First-principles data

* the reaction Mo(acac)* → Mo* + acac* on Mo(110), acac: acetylacetonate: RPBE//rev-vdW-DF2 (remark: this method puts whole depositions too far uphill) reaction energy (each species adsorbed separately) -0.06 eV